Calculations on Mg2Ge3O8 [P4332] with MPB, on r2SCAN with the gap of HSE06 yield a shortest wavelength at which a waveguide's dispersion is anomalous of 587 nm.
With r2SCAN+rVV10, harmonic, we obtain for Ga4SbAs3 [P-43m] a root-mean-square displacement of Sb along one axis at 298 K by r2SCAN with dispersion forces of 0.0886 Å.
Calculations on the (10-11) surface plane of YGa2 [P6/mmm] with r2SCAN meta-GGA yield a surface energy of 1.12 J/m².
With r2SCAN+U, we obtain for V3O7 [C2/c] a bulk modulus of 83 GPa.